Simulation summary

- a-InGaZnO4, O atom (bonded to 1 In and 2 Ga; 2.45 Å from the defect) at an O vacancy holding one H (charge -1; as H on metal; the missing O was bonded to 3 In and 1 Ga; nearest metals Ga at 1.5 Å, Zn at 1.9 Å, Ga at 2.2 Å, Zn at 3.2 Å and Ga at 3.3 Å): LAK on r2SCAN geometries (remark: such values missed their lab check; a learned potential made the glass; metals trap two of the electrons, and in HSE06 such forms are almost never as stable as charge +1) ¹⁷O QCC (C_Q) 5.86 MHz